formula, space group, case, method, remark, result
trigonal lithium hexafluorozirconate, -, +1% (0001) biaxial strain, GGA-PBEsol, doubtful, shortest distance from F to its first shell of neighbours 2.020 Å; longest distance from F to its first shell of neighbours 2.030 Å
Na5LiF6, C2/m, -, GGA-PBE, -, shortest distance from F to its first shell of neighbours 2.197 Å; longest distance from F to its first shell of neighbours 2.387 Å
F₃La₂N₃Y₂, Pm, -, GGA-PBE, -, shortest distance from F to its first shell of neighbours 2.290 Å; longest distance from F to its first shell of neighbours 3.156 Å
F₂Ga₂HfP₄Zr, Imm2, at 8 gigapascals, GGA-PBEsol, doubtful, shortest distance from F to its first shell of neighbours 1.992 Å